## Se (space group P3₁21), (0001)-plane biaxial strain: +4.5%
PBE+D3(BJ) results
relative change in the (0001) interplanar spacing: -2.187 %

## IrPtSi₂ (space group Pmn2₁)
r²SCAN results
D(E) averaged from about 0.2 eV below to about 0.2 eV above E_F: 0.121 states/eV per atom

## Ta2ZnPb (space group Pmmm)
PET-OMat-S (machine-learned potential) results
formation enthalpy: 0.4 eV per atom

## Bi₃As₅O₁₂ (space group P1)
PBEsol+D3 results
remark: doubtful: it includes the strain energy of another functional's geometry
formation enthalpy: -1.2 eV per atom

## Mo₃Co₃Ge₂Si (space group P6̄)
DFT-LDA results
D(E) averaged from about 0.2 eV below to about 0.2 eV above E_F: 1.298 states/eV per atom

## Hf4VCr2N7 (space group C2/m)
r²SCAN results
D(E) averaged from about 0.4 eV below to about 0.4 eV above E_F: 0.276 states/eV per atom
DOS spin polarization near E_F: 19.54 %
largest single-site spin moment (m_max): 2.524 μB

## zinc-blende Si₀.₅Ge₀.₅ (space group F4̄3m), sheared by +3.6% between the [110] and [001] axes
GGA-PBE results
lowest optical phonon frequency at Γ (imaginary shown as negative): 392.1 cm-1

## rutile-type CaBr2 (space group P42/mnm), +1% uniaxial strain along [110]
GGA-PBEsol results
remark: without LO-TO splitting
highest-frequency Γ mode without LO–TO splitting: 210 cm-1